Calculated properties

[r2SCAN] nickel boride Ni3B2 (Immm), -1% uniaxial strain along [001]: N(E) within ~0.2 eV of EF = 0.381 states/eV per atom, E_strained − E_unstrained = 0.625 meV/atom, axial stress under uniaxial loading (tensile positive) = -2.071 GPa
[HSE06] iron cobalt silicide FeCo3Si2 (C2/m), at 5 GPa: N(E) within ~0.2 eV of EF = 0.094 states/eV per atom, spin polarization P close to the Fermi level = 100 %, maximum atom-resolved spin moment = 3.311 μB
[HSE06] manganese oxide Mn6O (P-31m): N(E) within ~0.2 eV of EF = 0.632 states/eV per atom
[r2SCAN] Hf3Pt2NiAl3 (P-62m), +2.4% uniaxial strain along [0001]: N(E) within ~0.2 eV of EF = 0.356 states/eV per atom
[r2SCAN] Mo2S3 (molybdenum sesquisulfide) (P2_1/m), +2.25% biaxial strain in the (001) plane, other dimensions held (remark: doubtful: the average over energy may be far from the value at the Fermi level itself, and can even change the other way): N(E) within ~0.2 eV of EF = 0.408 states/eV per atom
[r2SCAN] tantalum vanadium nitride TaVN (P4/nmm): N(E) within ~0.2 eV of EF = 0.460 states/eV per atom
[SOGGA] V2Ru3Ir3 intermetallic (R-3m), +3.6% shear strain between [0001] and [11-20]: N(E) within ~0.2 eV of EF = 0.754 states/eV per atom, E_strained − E_unstrained = 9.366 meV/atom, shear stress = 6.220 GPa
[r2SCAN-L] praseodymium nickel silicide PrNiSi (P4/nmm) (remark: 4f moments left out): N(E) within ~0.2 eV of EF = 0.970 states/eV per atom, spin polarization P close to the Fermi level = 24.20 %, maximum atom-resolved spin moment = 0.093 μB
[LDA (VWN)] ZrPt5Ag2 (I4/mmm): N(E) within ~0.2 eV of EF = 0.641 states/eV per atom
[r2SCAN] CuCdGe2As4 (I-4), -1.2% biaxial strain in the (001) plane (remark: doubtful: the average over energy may be far from the value at the Fermi level itself, and can even change the other way): N(E) within ~0.2 eV of EF = 0.442 states/eV per atom
[PBEsol] WPd3 intermetallic (P4/mmm): N(E) within ~0.2 eV of EF = 0.777 states/eV per atom, Fermi-surface average of vF = 4.687 10⁵ m/s
[PBEsol+SOC] Ca2Zn7Al intermetallic (P-4m2), on the lattice of Sr2Zn7Al: N(E) within ~0.2 eV of EF = 0.460 states/eV per atom
[LDA] V2RhCo intermetallic (P4/mmm), on the lattice of V2RhPt: N(E) within ~0.2 eV of EF = 1.323 states/eV per atom, Fermi-surface average of vF = 3.063 10⁵ m/s
[M06-SX] niobium molybdenum boride NbMoB2 (Amm2): N(E) within ~0.2 eV of EF = 0.279 states/eV per atom, Fermi-surface average of vF = 7.740 10⁵ m/s
[PBEsol+SOC] MnGeS4 (C2/m): N(E) within ~0.2 eV of EF = 0.277 states/eV per atom, maximum atom-resolved spin moment = 2.790 μB, largest magnitude of the atomic orbital moment μL = 0.003 μB
[r2SCAN+rVV10] VSiSe (P4/nmm), on the lattice of NbSiSe: N(E) within ~0.2 eV of EF = 0.480 states/eV per atom